DFT results

breakdown of CH₃N(C)CH₂CN(CH)CH₃ already adsorbed on cobalt (0001) into CH₃N(C)CH₂CNCH₃* and CH* by rev-vdW-DF2 => breaking N-C bond distance at the TS 1.84 Å, rigid-slab imaginary frequency at the first-order saddle point, given as a positive number 469 1/cm, Q_ads^TS (Bader, net) -1.11 e, E_ZPE(TS) − E_ZPE(IS) -0.06 eV